Calculated properties

A surface Ni atom (bonded to 4 Si, and to C and Al of the adsorbate; 0.3 Å above the adsorbate-free surface's top heavy atom) beside intact adsorbed AlMe2(OiPr) on clean (010)-oriented NiSi surface (Pnma convention, b shorter than a and c) (coverage 0.44 per nm²) was studied in PBEsol ΔSCF on r2SCAN+rVV10 geometries (remark: its lab check passed, but had no case like this; the thin slab distorts; the surface is metastable, as it has a lower form; its calibration, in a metal, may not carry over; at best metastable, as a reacted form is lower), where its core-level Ni 2p3/2 binding energy (from the Fermi level, calibrated to one measured line) equals 852.88 eV.